First-principles data

| compound | space group | method | remark | result | measured |
|---|---|---|---|---|---|
| Fm-3m TiN(100) on Cmcm DyCl3(001) | - | r2SCAN+rVV10 | - | minimum atom–atom distance between film and substrate 2.73 angstrom; dipole potential step across the interface -1.24 eV | - |
| hexagonal C (0001)/SnS2 (0001) junction | - | r2SCAN+rVV10 | - | minimum atom–atom distance between film and substrate 3.41 angstrom; dipole potential step across the interface -1.04 eV | - |
| hexagonal Co (0001)/cubic ZnS (111)A junction | - | r2SCAN+rVV10 | - | minimum atom–atom distance between film and substrate 2.11 angstrom; dipole potential step across the interface -0.643 eV | - |
| Fe (100)/B6P (10-11) junction | - | r2SCAN+rVV10 | - | minimum atom–atom distance between film and substrate 2.10 angstrom; dipole potential step across the interface -1.10 eV | - |
| VN (100)–1L-InSe interface | - | r2SCAN+rVV10 with HSE06 band edges | this method failed a lab check: a barrier's change between two contacts, against spectra | Schottky barrier height for electrons 0.0476 eV; Schottky barrier height for holes 2.36 eV | - |
| CaS (100)/Sb2S3 (101) junction, lattice match 2 | - | r2SCAN+rVV10 | - | work of separation W_sep 0.366 J m-2; minimum atom–atom distance between film and substrate 2.95 angstrom; dipole potential step across the interface -0.558 eV | - |
| RuO2 (100)/SrTa2O6 (100) junction | - | r2SCAN+rVV10 | - | minimum atom–atom distance between film and substrate 1.96 angstrom; dipole potential step across the interface 0.758 eV | - |
| TbHg (110)/In2O3 (110) junction | - | r2SCAN+rVV10 | this method failed a lab check: work of separation | work of separation W_sep 3.24 J m-2 | - |
| MnPd (001)/CaS (100) junction | - | r2SCAN+rVV10 | - | minimum atom–atom distance between film and substrate 2.80 angstrom; dipole potential step across the interface 1.59 eV | - |
| MgO2H2 (0001)/cubic ZrO2 (111) | - | r2SCAN+rVV10 with HSE06 band edges | - | valence band lineup (MgO2H2 measured from ZrO2) 1.78 eV; conduction band lineup (MgO2H2 measured from ZrO2) 3.33 eV | - |
| BaWO4 (001)/BaSrTi2O6 (110) [perovskite (100)] junction | - | r2SCAN+rVV10 | - | work of separation W_sep 1.19 J m-2; minimum atom–atom distance between film and substrate 2.17 angstrom; dipole potential step across the interface -0.673 eV | - |
| YNi2 (111)/trigonal La2O3 (0001) junction | - | r2SCAN+rVV10 | - | minimum atom–atom distance between film and substrate 1.97 angstrom; dipole potential step across the interface 1.30 eV | - |
| CaTe (100)/InSb (110) | - | r2SCAN+rVV10 with HSE06 band edges | - | valence band lineup (CaTe measured from InSb) -0.814 eV; conduction band lineup (CaTe measured from InSb) 1.12 eV | - |
| A15 Mo3Si | Pm-3n | DFT (r2SCAN) | - | shear modulus μ 141 GPa; elastic modulus (E) 360 GPa | Young's modulus 295 GPa (A15) |
| WC (10-11)/Ge (110) junction, lattice match 3 | - | r2SCAN+rVV10 | this method failed a lab check: work of separation | work of separation W_sep 2.92 J m-2 | - |
| Pm-3m SrTiO3(110) on Pnma GdScO3(100) | - | r2SCAN+rVV10 | - | work of separation W_sep 2.94 J m-2; minimum atom–atom distance between film and substrate 1.97 angstrom; dipole potential step across the interface 0.288 eV | - |
| orthorhombic perovskite-structured LaInO3 (001)/Fe (110) interface | - | r2SCAN+rVV10 | - | equilibrium interfacial distance d_0 1.32 angstrom | - |
| AuPt gate electrode on a-HfSiO4 | - | r2SCAN with HSE06 band edges | a learned potential made the glass; doubtful | Schottky barrier height for holes 3.44 eV | - |
| ScTi3V4Mo4B8C4 | Cmmm | DFT (r2SCAN) | - | formation energy per atom -0.8 eV atom⁻¹ | - |
| Fm-3m KCl(100) on I23 Bi12SiO20(100) | - | r2SCAN+rVV10 with HSE06 band edges | - | valence band lineup (KCl measured from Bi12SiO20) -1.03 eV; conduction band lineup (KCl measured from Bi12SiO20) 2.19 eV | - |
| Pt (110)–1L-Sb2Te3 interface | - | r2SCAN+rVV10 | the sheet didn't stay whole | unrelaxed W_sep 3.12 J m-2; monolayer–substrate separation 1.84 angstrom; work function Φ of the contact 5.32 eV; vacuum level change (sheet-covered minus bare surface) -0.794 eV | - |
| Pm-3m TbHg(110) on P63mc AlN(11-20) | - | r2SCAN+rVV10 | this method failed a lab check: work of separation | work of separation W_sep 1.83 J m-2 | - |
| P63mc PbI2(0001) [4H polytype] on P-421m BaTe3(101) | - | r2SCAN+rVV10 | - | work of separation W_sep 0.256 J m-2; minimum atom–atom distance between film and substrate 3.24 angstrom; dipole potential step across the interface 0.496 eV | - |
| KCl (110)/perovskite CaSnO3 (100) | - | r2SCAN+rVV10 with HSE06 band edges | - | valence band lineup (KCl measured from CaSnO3) 0.434 eV; conduction band lineup (KCl measured from CaSnO3) 2.82 eV | - |
| InAs (110)/PbS (110), lattice match 3 | - | r2SCAN+rVV10 with HSE06 band edges | - | valence band lineup (InAs measured from PbS) 0.175 eV; conduction band lineup (InAs measured from PbS) 0.0224 eV | - |
| Re20Zn3Al7 | P4/mmm | DFT (r2SCAN) | - | volume 14 Å3/atom | - |
| Ti (0001)–1L-WSSe (S side down) interface | - | r2SCAN+rVV10 | the sheet didn't stay whole | unrelaxed W_sep 2.31 J m-2; monolayer–substrate separation 2.01 angstrom; work function Φ of the contact 4.66 eV; vacuum level change (sheet-covered minus bare surface) -0.646 eV | - |
| V/AlGaAs2 (001) interface | - | DFT (r2SCAN) | - | γ_int 0.435 J m-2 | - |
| ZnGa2O4 (110)/GaAs (110) junction | - | r2SCAN+rVV10 | - | work of separation W_sep 1.19 J m-2; minimum atom–atom distance between film and substrate 1.94 angstrom; dipole potential step across the interface 0.139 eV | - |
| Ca2BeN2 | I4/mmm | DFT (r2SCAN) | - | formation energy per atom -1.1 eV atom⁻¹ | - |
| Fm-3m Au(110) on P42/mnm GeO2(110), fit 2 | - | r2SCAN+rVV10 | - | minimum atom–atom distance between film and substrate 2.23 angstrom; dipole potential step across the interface -0.995 eV | - |
| InGaAs (In content 93.75%)/AlAsSb (Sb content 25%) interface on AlAs0.375Sb0.625(001) | - | HSE06 + SOC | - | conduction band lineup (AlAs0.75Sb0.25 measured from In0.9375Ga0.0625As) 0.884 eV; valence band lineup (In0.9375Ga0.0625As measured from AlAs0.75Sb0.25) 0.154 eV; calculated bandgap of In0.9375Ga0.0625As 0.334 eV; calculated bandgap of AlAs0.75Sb0.25 1.37 eV | - |